DFT results

crystal; system; theory; remark; result
amorphous HfO2 with 6.7 OH per 100 Å² of surface; "reaction O-[C3H9Si]* + Hf(NO3)4 → O-Hf(NO3)3* + [C3H9Si]NO3 at a full inhibitor layer of (dimethylamino)trimethylsilane (bound by SiMe3(NMe2) + H* → SiC3H9* + C2H7N; 2.5 per nm²), 1.19 nm² surface unit cell, gas-phase pressure of 10 Pa"; transition-state theory on HSE06-D3(BJ)//r2SCAN+rVV10; "not checked against measurements; one patch of a glass that a learned potential made; with estimated vibrations"; log10 of the surface reaction rate constant relative to the adsorbed state, k in s⁻¹, T = 250 °C -11.3
Ge(100)-p(2×2) (bare surface, buckled dimers); (tert-butyl)phosphine adsorbed, surface cell area 1.28 nm²; r2SCAN+rVV10; -; "dipole moment change per cell upon adsorption (positive end outward = positive) 0.69 e Å; ΔE_ZPE of adsorption 0.04 eV; harmonic-limit adsorption entropy at 250 °C, 1 bar -172 J/(mol K)"
clean (100) surface of TiN; "reaction Mo(CO)6 → Mo(CO)5* + CO* at a full inhibitor layer of ethanethiol (bound by EtSH → C2H5S* + ½ H2; 5.0 per nm²), 1.78 nm² surface unit cell, gas-phase pressure of 10 Pa"; transition-state theory on r2SCAN+rVV10; "not checked against measurements; its electronic state is in doubt; the product can fall back, so it assumes a further step that takes 1 s; with estimated vibrations"; "log10 of the net rate per site in s⁻¹ at 150 °C, ignoring competing reactions -23.4; log10 of the net rate per site in s⁻¹ at 250 °C, ignoring competing reactions -21.1; log10 of the net rate per site in s⁻¹ at 350 °C, ignoring competing reactions -20.2"
amorphous SiO2 with 4.1 OH per nm², carrying the product of O-H* + Ru(cymene)(chd) → O-Ru(cymene)(chd·H)*; reaction Ru(cymene)(chd·H)* + H2 → Ru(chd·H)(H2)* + cymene (with further changes of bonds), 1.45 nm² cell, gas at 10 Pa; transition-state theory on ωB97M-V//r2SCAN+rVV10; "not checked against measurements; a lower path may exist; one patch of a glass that a learned potential made; other bonds change too; the precursor's own reaction is doubtful; the saddle covers only part of the step; the slab has a lower form; with estimated vibrations"; "log10 of the net rate per site in s⁻¹ at 150 °C, ignoring competing reactions -12.3; log10 of the net rate per site in s⁻¹ at 250 °C, ignoring competing reactions -8.8; log10 of the net rate per site in s⁻¹ at 350 °C, ignoring competing reactions -6.6; log10 of the net rate per site in s⁻¹ at 450 °C, ignoring competing reactions -5.0"